## Ag2AsIn4PTe4 (C222)
r2SCANh results
remark: doubtful: it includes the strain energy of another functional's geometry
energy of mixing from AgIn2AsTe2 and AgIn2PTe2 in the I-4m2 structure: -0.078 meV/atom